Computed values

formula & space group & theory & result & experimental value \\
\hline
BaY$_2$F$_8$ & C2/m & r2SCAN+rVV10 & density 5.11 g/cm³; energy above competing phases -2 meV/atom; cohesive energy 6.12 eV/atom & density 4.97 g/cm³ (monoclinic, single crystal) \\
Li$_3$Ba$_3$In & Cmcm & DFT (r2SCAN) & density 3.45 g/cm³; energy above competing phases 29 meV/atom; cohesive energy 2.06 eV/atom; states at Fermi level 0.63 per eV per atom & - \\
AgZn$_2$BO$_4$ & I-42m & r2SCAN+rVV10 & density 6.33 g/cm³; energy above competing phases 36 meV/atom; cohesive energy 4.70 eV/atom & - \\
TiNiSi-type LaPtSn & - & r2SCAN+rVV10 & density 10.51 g/cm³; energy above competing phases 16 meV/atom; cohesive energy 5.76 eV/atom; states at Fermi level 0.67 per eV per atom & - \\
kyawthuite (BiSbO$_4$) & C2/c & DFT (r2SCAN) & density 8.31 g/cm³; energy above competing phases -73 meV/atom; cohesive energy 4.21 eV/atom & - \\
YZr$_{26}$O$_{54}$ & Fm-3m & DFT (r2SCAN) & density 6.17 g/cm³; energy above competing phases 67 meV/atom; cohesive energy 7.41 eV/atom; states at Fermi level 0.13 per eV per atom & - \\
CsCuSe$_4$ & P2$_1$2$_1$2$_1$ & r2SCAN+rVV10 & density 4.95 g/cm³; energy above competing phases -2 meV/atom; cohesive energy 3.13 eV/atom & - \\
Sc$_4$In$_2$O & I4/mmm & DFT (r2SCAN) & density 4.93 g/cm³; energy above competing phases 54 meV/atom; cohesive energy 4.65 eV/atom; states at Fermi level 0.19 per eV per atom & - \\